First-principles data

r2SCAN ΔSCF on r2SCAN+rVV10 geometries run on bare W(110), surface W atom (bonded to 10 W, and to O of the adsorbate; level with the adsorbate-free surface's top heavy atom; one of 2 alike) beside the adsorbed product of the step H2O → OH* + H* (H2O dissociates at a bond to H), coverage 0.88 per nm² (remark: its lab check passed, but had no case like this; the product may have lower forms) finished: W 4f7/2 core-level binding energy relative to EF (calibrated against one experimental peak) = 31.27 eV, tungsten 4f7/2 core-electron binding energy shift (ΔCEBE) from the same level in the substrate = -0.12 eV, W 4f7/2 initial-state shift vs. the substrate line = 0.05 eV, relaxation contribution to the W 4f7/2 chemical shift with respect to the substrate peak = -0.17 eV